Compound  Case  Method  Remark  Result
α-cristobalite SiO2(101) with 4.9 single silanols per nm²  band of the Zr-O stretch of OH bonded to Zr (the lower in wavenumber of 2 such; 2 modes per cell) at the reacting site before the step Zr-O-H* + Hf(NMe2)4 → Zr-O-Hf(NMe2)3* + HNMe2 (earlier: ZrCl4 binds at O-H and loses Cl as HCl, then H2O replaces the grafted group's Cl with OH, releasing HCl (three times)), 1.6 nm² cell  r2SCAN+rVV10  -  d_avg of the bonds involved in the stretching mode 2.025 Å; axial component of the bond's Cartesian interatomic force constant 13.9 eV/Å²
c-In2O3  W replacing In complexed with a missing In atom (W_In–v_In), charge +1, spin 1/2, on the In site with 6 O at a mean 2.18 Å and the In site with 6 O at a mean 2.19 Å, about C1 symmetry, nucleus: In with 6 O at 2.15 to 2.20 Å, 4.51 Å from the atom with the most spin  HSE06  this charge is never the stable one; the isotropic part lacks core polarization  smallest-magnitude principal component of the indium-115 hyperfine interaction -18.8 MHz; intermediate-magnitude principal value of the ¹¹⁵In hyperfine tensor -21.9 MHz; largest-magnitude principal value of the ¹¹⁵In hyperfine tensor -22.1 MHz
the gas-phase ion-pair formation e⁻ + Hf(vinyl)(NMe2)3 → Hf(NMe2)3⁺ + C2H3⁻ + e⁻  -  PBE0-D3(BJ)//ωB97X-D3(BJ)  not checked against measurements  thermochemical reaction threshold ΔE(0 K) 8.48 eV
m-ZrO2  La replacing Zr complexed with N replacing O (La_Zr–N_O), charge +1, spin 1/2, on the O site with 3 Zr at a mean 2.09 Å, about C1 symmetry, nucleus: Zr with 7 O at 2.04 to 2.31 Å, 3.15 Å from the atom with the most spin  DD-PBE0 on HSE06 geometries  the isotropic part is numerically unsure by about 3 MHz; the isotropic part lacks core polarization  a_iso(⁹¹Zr) -15.7 MHz